Calculated properties

half-Heusler BiCuMg (space group F4̄3m) by r²SCAN -> atomic volume 21.4 Å^3/atom
tetragonal CdPd₅Se (space group P4/mmm), (001) slab by RPBE -> DFT (RPBE) adsorption energy for H* -0.62 eV
orthorhombic PdAcGe₂ (space group Immm) by r²SCAN -> formation energy from the elements -0.78 eV atom⁻¹
Si: silicon with 1 C and 2 Si added, in charge state +2, structure a974c4 by r²SCAN -> energy referenced to the starting point -0.55 eV
CsRhPtPb2 (space group I-4m2) by PBE -> total magnetic moment per atom 0.00 μ_B/atom
MoS3Cl (space group C2) by DD-r2SCANH with spin-orbit coupling -> E_g^dir − E_g (DD-r2SCANH) 0.20 eV
cubic lead titanate (space group Fd3̄m) by r2SCAN+rVV10 -> D_calc 7.55 g cm⁻³, decomposition energy ΔE_d (compound minus competing phases) 213 meV per atom, atomization energy per atom 5.70 eV atom⁻¹, DOS(E_F) 0.41 per eV per atom; vs measured: PbTiO3 (P4mm): density 7.9 g/cm³ (single crystal)
HfFeSb (space group F-43m) by PBE -> total magnetic moment per atom 0.33 μ_B/atom